Simulation summary

CrAu2 in Pnma (at 12 GPa) was studied in PBEsol, where its calculated VBM–CBM gap equals 0.0 eV.

Within HSE06, Zr3Ti2VCu2 in C2 is found to have a calculated VBM–CBM gap of 0.0 eV.

ZnMg3Cd4S2Te6 in Cm (+3% shear strain between [010] and [100]) was studied in HSE06, where its calculated VBM–CBM gap equals 1.8 eV.

H4GeNCl3 in R3 was studied in HSE06, where its calculated VBM–CBM gap equals 2.9 eV.